First-principles data

- Li2GeWO6 (R-3): GW (G0W0 from PBEsol) computed min. direct gap 4.491 eV
- HfGeSi$_2$O$_8$ (I$\bar{4}$m2): WC V/N 10.2 Å³ per atom
- TaNb$_2$C$_3$ (P$\bar{3}$m1): SevenNet-0 (machine-learned potential) wavenumber of the lowest-lying optical phonon at the Brillouin zone centre (negative if imaginary) 83.43 1/cm
- VSnSe$_4$, ultrathin sheet: DFT (PBEsol) unit-cell parameter a 3.457 angstrom, b-axis length 6.584 angstrom, mean nearest-neighbor separation 2.517 angstrom, out-of-plane distance between the outermost atoms 3.127 angstrom
- In$_3$PAs$_2$ (P3m1), uniaxial strain ε = -2% along [0001]: DFT (PBE) unit-cell parameter a 4.343 angstrom, c lattice constant 10.38 angstrom, ρ 5.144 g cm⁻³, mean nearest-neighbor separation 2.618 angstrom, d$_{min}$(As–first shell) 2.650 angstrom, d$_{max}$ from As to its first coordination shell 2.656 angstrom
- TiWAl$_2$ (Pmmm): DFT (PBEsol) formation energy per atom -0.22 eV/atom
- ZrWS4 (P2/m): rVV10 wavenumber of the lowest-lying optical phonon at the Brillouin zone centre (negative if imaginary) 77.53 1/cm
- TiCuAl (P3m1): r2SCAN meta-GGA V/N 14.6 Å³ per atom
- ordered In$_{1.5}$Al$_{0.5}$PN (Imm2): DFT (PBE) ρ 4.875 g cm⁻³, mean nearest-neighbor separation 2.194 angstrom, unit-cell parameter a 7.606 angstrom, b-axis length 7.641 angstrom, c lattice constant 10.82 angstrom
- ordered Sc$_2$Hf$_{0.5}$Zr$_{0.5}$O$_5$ (Amm2): DFT (PBE) effective mass of electrons 2.16 m₀
- Mg$_4$ZnCdO$_6$ (Pm), (001)-plane biaxial strain: -0.5%: DFT (PBE) effective mass of electrons 0.29 m₀
- NaLi3Cr2O6 (P2/c): r2SCAN meta-GGA magnetization M 0.00 μB/atom